RPBE//rev-vdW-DF2 predicts that the CHCN/Co(0001) adsorption system (remark: the same calculation in rev-vdW-DF2 missed its lab check) has a formation energy E$_{f}$ with respect to gaseous CH$_{4}$, NH$_{3}$ and H$_{2}$ of 4.45 eV.
r2SCAN + Landauer transport gives NiAl (CsCl structure) Σ3 (111)[1-10] STGB containing Ti substituted for Al (3.52 solute atoms per nm²) (remark: this method missed its lab check on pure metals' clean boundaries; may not be converged) a solute-induced increase in specific grain boundary resistance of 0.23 fΩ m², a specific resistance (resistance × area) of 0.929 fΩ m², a mean electron reflection probability of 50.1 % and a Landauer conductance per unit cross-sectional area of 0.5389 ×10¹⁵ S/m².
r2SCAN ΔSCF on HSE06 geometries gives the mean line of the regular Hf atoms inside the amorphous HfO2 in a stack of HfO$_{2}$-covered Si(001) (remark: one small model of the interface) a difference of the Hf 4f binding energy from that of gaseous HfF4 (the solid's counted from the valence band maximum of Si, and the gas's from the vacuum level) of -8.69 eV.
r2SCAN + dilute-defect thermodynamics with r2SCAN vibrations gives Cu on Al's site in CuAl2 [I4/mcm] (remark: not checked against measurements) a log10 c$_{eq}$ (per lattice site) at 400 °C, stoichiometric composition of -4.7, a log10 c$_{eq}$ (per lattice site) at 400 °C, Al-rich by 0.2 at.% of -6.8 and a log10 c$_{eq}$ (per lattice site) at 400 °C, Cu-rich by 0.2 at.% of -2.7.
harmonic transition-state theory on rev-vdW-DF2 predicts that the surface reaction SiF2I2* → SiFI2* + F* on the Si-terminated IrSi(011) surface (axes b < a < c) (remark: this method missed its lab check on barriers; only an estimate, as no saddle converged) has a log₁₀ of the forward rate constant k$_{f}$ (s⁻¹) at 200 °C of 8.7, a log₁₀ of the forward rate constant k$_{f}$ (s⁻¹) at 300 °C of 9.5, a log₁₀ of the forward rate constant k$_{f}$ (s⁻¹) at 400 °C of 10.0, a log10 of the reverse rate coefficient in s⁻¹ per surface site at 300 °C, for unit coverages of the reacting species of -5.2 and a log10 of the reactive sticking probability at 300 °C of -2.4.
a collision-limit estimate on r2SCAN-D4//PBE0-D3(BJ) predicts that the gas-phase reaction Cd(OH) → Cd + OH (remark: not checked against measurements) has an upper-bound log10 k(p→∞) at 200 °C, with k in s⁻¹ of -2.1, an upper-bound log10 k(p→∞) at 300 °C, with k in s⁻¹ of 0.8 and an upper-bound log10 k(p→∞) at 400 °C, with k in s⁻¹ of 2.9.
r²SCAN predicts that the Cu-Cu contact between fcc (001) faces with interfacial O at 3.5 at/nm² (listed from the bottom up, close-packed rows parallel) (remark: an idealized interface) has a net charge per unit area of the O from Bader analysis of -3.8 e/nm².
rev-vdW-DF2 predicts that one In atom filling a single Co vacancy 4.1 Å beneath the Al/Co-terminated (110) facet of CoAl (remark: this method missed its lab check on pure metals) has an energy to replace one cobalt atom with indium, referred to gaseous InH$_{3}$ less 3/2 H$_{2}$ and to ferromagnetic solid cobalt of 1.50 eV.
transition-state theory on optB88-vdW//r2SCAN+rVV10 predicts that the reaction O-H* + SiH3Cl → O-SiH3* + HCl on a-SiO$_{2}$ with a surface OH coverage of 4.1 per nm² (1.45 nm² cell, gas at 10 Pa) (remark: r2SCAN+rVV10 missed its lab check on sticking probabilities; one patch of a glass that a learned potential made; the adsorbed and transition states count from slightly different forms of the surface; the reference surface relaxed to a lower form; the slab has a lower form) has a log10 of the net turnover frequency in s⁻¹ at 150 °C, neglecting competing reactions of -5.6, a log10 of the net turnover frequency in s⁻¹ at 250 °C, neglecting competing reactions of -4.5, a log10 of the net turnover frequency in s⁻¹ at 350 °C, neglecting competing reactions of -3.7 and a log10 of the net turnover frequency in s⁻¹ at 450 °C, neglecting competing reactions of -3.1.
ωB97M-V//ωB97X-D3(BJ) predicts that the gas-phase dissociative electron attachment e⁻ + SnH2Me → SnHMe⁻ + H (remark: not checked against measurements) has a thermodynamic threshold (T = 0 K) of 1.10 eV.
HSE06 gives B on Si's site next to B on Si's site in β-Si3N4 [P63/m] (charge -1, spin 1/2, about Cs symmetry, nucleus: N with 1 B at 1.59 Å and 2 Si at 1.73 Å, 2.65 Å from the atom with the most spin, mean of 2 alike) a spin-up minus spin-down p occupation in the atom's PAW sphere of 0.013 electrons.
PBEsol ΔSCF on r2SCAN geometries gives the complex formed by a Mg atom occupying an Al lattice site and an O atom occupying a N lattice site in wurtzite aluminium nitride (charge 0, atom: O with 3 Al at 1.89 to 1.91 Å and 1 Mg at 2.08 Å, part of the defect) (remark: such values missed their lab check) an O 1s core-level shift with respect to O_N in the +1 charge state of -0.82 eV.
optB88-vdW//rev-vdW-DF2 gives Si$_{3}$H$_{8}$* → SiH$_{3}$SiH$_{2}$* + SiH$_{3}$* on Si-terminated TaSi$_{2}$(10-12) (remark: the same calculation in rev-vdW-DF2 missed its lab check; the barrier may be too low, as DFT didn't follow the whole path; it probably has a faster way to split; an earlier saddle may be higher) an intrinsic activation energy of the surface step, from the adsorbed reactant of 0.14 eV and a saddle-point energy with respect to the gaseous reactant of -0.87 eV.
rev-vdW-DF2 predicts that the band of the bend of GeH bonded to three Si (2 modes per cell) at the reacting site before the step H* + H* → H2(g) (at the two atoms of one dimer (Si-H and Ge-H)) on otherwise clean Si(001)-2×1 (2.4 nm² cell) has an intensity-weighted centroid of the harmonic frequencies of 537 cm-1.
ωB97M-V//ωB97X-D3(BJ) gives gaseous P(CF3) (name: (trifluoromethyl)phosphorus) (remark: not checked against measurements) a vertical ionization potential of 10.44 eV, an IP_ad (cation rearranges during geometry optimization) of 7.97 eV, a vertical electron affinity of 1.69 eV, an adiabatic electron affinity of 1.88 eV and a vertical electron detachment energy of the anion of 2.00 eV.
rev-vdW-DF2 predicts that an ordered monolayer of the sulfonic acid C12H26O3S (R-SO3H → RSO3* + ½ H2, R = dodecyl) on clean W(110) single-crystal surface (4.04 molecules per nm², 2 per cell) (remark: this kind of calculation missed its lab check) has a monolayer thickness (top atom of the uncoated surface to top atom of the molecules, excluding H) of 14.2 angstrom.
r²SCAN gives bulk GaN (P63mc) in which magnesium occupies 2.78% of the gallium positions (impurity density 1.2×10²¹ cm⁻³) (periodic array of neutral dopants, at the undoped r2SCAN lattice) (remark: not checked against measurements) an average relative change in lattice parameter for an unconstrained cell of 0.099 %, a (c − c₀)/c₀ expected on cell optimisation of 0.120 %, a linear strain transverse to c on releasing the cell constraint of 0.088 %, a dopant-induced linear strain normalized to dopant density of 0.81 Å³ and a calculated change in E$_{g}$ due only to the lattice strain from the dopants of -0.021 eV.
ωB97M-V//PBE0-D3(BJ) predicts that the gas-phase reaction SeH2 + NH3 → SeH(NH2) + H2 (remark: not checked against measurements) has an enthalpy change of the reaction at 298 K of 105.4 kJ/mol, a ΔG$_{rxn}$ at 298 K and 1 bar of 112 kJ/mol, a ΔG$_{rxn}$ at 500 K and 1 bar of 115 kJ/mol and a ΔG$_{rxn}$ at 700 K and 1 bar of 118 kJ/mol.
DD-PBE0 + transition-state theory with r2SCAN prefactors predicts that H interstitial in amorphous In-Ga-Zn-O (In:Ga:Zn = 1:1:2) (162-atom sample no. 8) (remark: a learned potential made the glass; the activation energy is too high, to judge by measurements) has a log10 of the defect diffusivity in cm²/s, charge +1, 100 °C of -16.3, a log10 of the defect diffusivity in cm²/s, charge +1, 200 °C of -13.3, a log10 of the defect diffusivity in cm²/s, charge +1, 300 °C of -11.3 and a log10 of the defect diffusivity in cm²/s, charge +1, 400 °C of -10.0.
ωB97M-V//ωB97X-D3(BJ) gives the gas-phase abstraction Ir(MeCp)(chd) + CH3 → Ir(cyclo[C(CH2)CHCHCHCH])(chd) + CH4 (chd: 1,3-cyclohexadiene) (remark: this method missed its lab check on transition metals' reaction enthalpies) a ΔH of reaction at 298 K of -49.5 kJ/mol, a ΔG$_{rxn}$ (100 °C, 1 bar) of -46.6 kJ/mol, a ΔG$_{rxn}$ (200 °C, 1 bar) of -45.7 kJ/mol, a ΔG$_{rxn}$ (300 °C, 1 bar) of -44.7 kJ/mol and a ΔG$_{rxn}$ (400 °C, 1 bar) of -43.7 kJ/mol.
PBE0-D3(BJ)//ωB97X-D3(BJ) predicts that the gas-phase dissociative electron attachment e⁻ + GeH2MeCl → GeHMeCl + H⁻ (remark: not checked against measurements) has a thermodynamic threshold (T = 0 K) of 2.80 eV.
PBEsol on HSE06 geometries predicts that an O vacancy (charge +2; 3.0 Å into the amorphous SiO2 from the interface; nearest its centre are O at 2.5 Å, O at 2.6 Å and Si at 2.7 Å) in a stack of amorphous InGaZnO$_{4}$ capped with amorphous SiO$_{2}$ (remark: atoms' shifts narrowly missed their lab check; one small model of the interface; includes a wider rearrangement of the stack; atoms move off their sites) has a defect-induced initial-state ΔE$_{B}$(Si 2p) for one atom at a distance of 3.4 Å from the defect center of 0.58 eV, a defect-induced initial-state ΔE$_{B}$(O 1s) for one atom at a distance of 3.4 Å from the defect center of 0.81 eV, a defect-induced initial-state Si 2p binding-energy shift for one atom 3.5 Å from the defect center (lower-valued of 2 site types at that distance) of 0.47 eV, an initial-state Si 2p core-level shift (CLS) in binding energy due to the defect for a single atom at 3.5 Å from its centre (higher in value of 2 inequivalent sites there) of 0.55 eV and a defect-induced initial-state ΔE$_{B}$(O 1s) for one atom at a distance of 3.6 Å from the defect center of 0.71 eV.
one-shot HSE06 on r2SCAN+rVV10 orbitals and geometries predicts that a freestanding (001)-oriented tetragonal HfO$_{2}$ (P42/nmc) thin film with a thickness of 6 cation layers (indexed on a 3.6 × 3.6 × 5.2 Å cell, with 2 × (O replaced by NH) on each face per 25 Å² cell) (remark: this method missed its lab check; it may have no barrier to the lower form; sensitive to the arrangement of H; only metastable; the k-mesh can miss a band edge) has a depth of the bulk valence band maximum below the average of the two surface vacuum levels of 7.16 eV.
r2SCAN+rVV10//rev-vdW-DF2 gives the sublimation 1/2 Ti2(C10H15N)2(NMe2)4(s) → TiC14H27N3(g) (C10H15N has SMILES [N-2]C12CC3CC(CC(C3)C1)C2) (molecular crystal, space group P21/c, 2 formula units per primitive cell) (remark: the same calculation in rev-vdW-DF2 missed its lab check on differences between like compounds) a sublimation energy at 0 K without ZPE of 309.8 kJ/mol and a Δ$_{sub}$H at 298 K (approximated by static Δ$_{sub}$E − 2RT) of 304.9 kJ/mol.
r²SCAN predicts that interstitial Zn in amorphous AlN (charge +1, Fermi level at mid-gap, mean over cells' lowest sites) (remark: not checked against measurements; a learned potential made the glass) has an incorporation energy with respect to bulk Zn of 1.67 eV and a solution energy relative to an isolated Zn atom of 0.20 eV.
ωB97X-D3(BJ) predicts that gaseous PI (name: phosphorus monoiodide) has a P-I internuclear distance of 2.352 angstrom.
ωB97M-V//PBE0-D3(BJ) predicts that the gas-phase reaction SiF2Cl2 → SiF2Cl + Cl has a bond dissociation enthalpy (BDE) at 298 K of 486.7 kJ/mol, a ΔG$_{rxn}$ at 298 K and 1 bar of 443 kJ/mol, a ΔG$_{rxn}$ at 500 K and 1 bar of 413 kJ/mol and a ΔG$_{rxn}$ at 700 K and 1 bar of 383 kJ/mol.
B3LYP-D4/C-PCM gives TS1 for HF-assisted Si–N hydrolysis of Si(NHSiH$_{3}$)$_{2}$F-NHSiH$_{3}$ (Si3N4 cluster model) in water (3 further explicit waters, etchant at 1 mol/L, associative path; at this point: Si-O forms) a r(Si–N_leaving) of 1.709 angstrom, a magnitude of the imaginary vibrational frequency of 59 cm-1, a Si-O distance (forming bond) of 2.668 angstrom and an angle between the incoming and leaving groups at the reaction center of 82 degrees.
RPBE predicts that Si substituting for Ni at the coincidence interface of Si-terminated NiSi2(111) with Si-terminated 3C-SiC(111) (one antisite atom per 1.13 nm², matched at 9:13 surface cells, rotated by 13.9°, SiC strained by 2.9% and 2.9%) (remark: not checked against measurements; an idealized interface, with no sites tried inside the SiC) has a ΔE$_{seg}$ for the lowest-energy segregation site, bulk NiSi$_{2}$ substitutional reference (negative = attractive) of -0.28 eV.
rev-vdW-DF2 predicts that substitutional W at the Mo site 5.0 Å below the Si-terminated (112) surface of tetragonal MoSi$_{2}$ has a height h of W above the top atoms of the bare surface of -5.04 angstrom, an off-center displacement of W of 0.00 angstrom, a nearest-neighbor W–Si distance of 2.57 angstrom, a net Bader charge of W of 0.05 e and a maximum displacement of the host atoms of 0.06 angstrom.
ωB97M-V//ωB97X-D3(BJ) predicts that gaseous VO(OMe) (name: methoxooxovanadium) has an E(cation//cation) − E(cation//neutral) of -0.78 eV and an E(anion, optimized) − E(anion, neutral geometry) of -0.16 eV.
ωB97X-D3(BJ) predicts that the gas-phase ligand exchange TiF4 + SiH(CH3)3 → TiHF3 + SiF(CH3)3 has a S(products) − S(reactants) at 298 K and 1 bar of 13.5 J/(mol K) and a zero-point energy difference (products minus reactants) of -4.0 kJ/mol.